First-principles data

ZnCuRuSr (R3m) | r2SCAN | density of states within about 0.2 eV of the Fermi level: 0.491 states/eV per atom | shear modulus (Hill average): 28.51 GPa | Young's modulus (Hill average): 75.22 GPa | elastic constant C11: 168.9 GPa | elastic constant C12: 77.31 GPa | elastic constant C13: 16.60 GPa
Ga3PAsSb (P3m1) | PET-OMAD-S+D3(BJ) (machine-learned potential) | volume: 22.9 Å³/atom